First-principles data

Calculations on RhZr₃Sc₃Te₂ (space group #189) with DFT (r2SCAN) yield a density of states at the Fermi energy including spin-orbit interaction of 0.83 per eV per atom.
With DFT (r2SCAN), we obtain for Sn₃PdRh₄Sr₂ (space group #115) a magnitude of C_Q(Pd) of 1.48 MHz and a highest zero-field quadrupole resonance frequency of the Pd nuclei of 0.444 MHz.
Calculations on PaPb₂Cl₈ (space group #12) with r2SCAN+rVV10 yield a Pa spin moment magnitude (with SOC) of 0.85 μB and a spin contribution to the total magnetic moment with SOC of 0.93 μB per formula unit.
Calculations on SnIrMg₂ (space group #194) with DFT (r2SCAN) (remark: metallic, and in good metals electrons carry most of the heat) yield a bulk modulus divided by modulus of rigidity of 2.11, a v_l of 4.65 km/s, a shear sound velocity of 2.51 km/s, an average speed of sound of 2.80 km/s, a Debye temperature of 311 K and a minimum phonon thermal conductivity of 0.75 W/(m K).
Calculations on Co₂Ti₃Zr₄ (space group #12) with DFT (r2SCAN) yield an interband part of Im ε(ω) at a photon energy of 0.5 eV of 98, an interband part of Im ε(ω) at a photon energy of 0.75 eV of 57, an interband part of Im ε(ω) at a photon energy of 1 eV of 41, an interband part of Im ε(ω) at a photon energy of 1.25 eV of 35, an interband part of Im ε(ω) at a photon energy of 1.5 eV of 32 and an interband part of Im ε(ω) at a photon energy of 2 eV of 25.
With r2SCAN+rVV10, we obtain for Bi₂ZnCaSr (space group #36) a C11 of 87.5 GPa, a C12 of 33.1 GPa, a C13 of 21.9 GPa, a C22 of 70.6 GPa, a C23 of 15.6 GPa and a C33 of 54.3 GPa.
With r2SCAN+U, we obtain for MoFeSr₂O₆ (space group #14) a main component V_zz of the EFG tensor at Mo of 5.67 ×10²¹ V/m², an EFG asymmetry parameter η at the Mo site of 0.33, a magnitude of C_Q(Mo) of 3.02 MHz and a highest zero-field quadrupole resonance frequency of the Mo nuclei of 0.888 MHz.
With DFT (r2SCAN), we obtain for Ga₂PdNi₃La₂ (space group #156) a minimum nickel–gallium bond distance d_min of 2.47 Å, a minimum palladium–gallium bond distance d_min of 2.56 Å and a minimum lanthanum–nickel bond distance d_min of 2.74 Å.
With r2SCAN+U, we obtain for Cu₃MnP₄O₁₆ (space group #6) a Mn atomic magnetic moment μ(Mn) of 2.71 μB.
With DFT (r2SCAN), we obtain for AlZnPd₂Sc₄ (space group #166) an electron occupation of the 3d subshell per scandium atom of 1.9, an occupied Sc 3d band center relative to the Fermi level of -1.99 eV, an electron occupation of the 4d subshell per palladium atom of 9.2, an occupied Pd 4d band center relative to the Fermi level of -3.59 eV, an electron occupation of the 3d subshell per zinc atom of 9.9 and an occupied Zn 3d band center relative to the Fermi level of -7.45 eV.
With r2SCAN+U, we obtain for TiNiBi₂O₆ (space group #14) a maximum local spin magnetic moment μ_spin within a sphere of 1.70 μB and an energy difference E_non-AM − E_AM between the most stable non-altermagnetic and altermagnetic orders of -4.0 meV per magnetic atom.
With r2SCAN+U, we obtain for Ti₃Ac₄LiO₁₂ (space group #2) a paramagnetic Curie temperature θ_p of -47 K.